Calculated properties

Compound	Symmetry	Case	Functional	Volume [Å³/atom]
InGaSTe	P-3m1	-	PET-MAD-S 1.6+D3(BJ) (machine-learned potential)	27.9
La3Ge	I4/mmm	-	AM05	27.7
BaSrAsI	R3m	-	hybrid DFT (HSE06)	39.2
In2S2Se	I41md	-	DFT (PBEsol)	30.5
Be2SnSiAs4	I-4	-	DFT-LDA	19.8
RbScIn2Cl6	R3	-	SevenNet-l3i5 (machine-learned potential)	34.9
B20 RuGe	-	+2% uniaxial strain along [111]	HSE12s	14.1
ScIrRhGa	I-4m2	-	hybrid DFT (HSE06)	14.8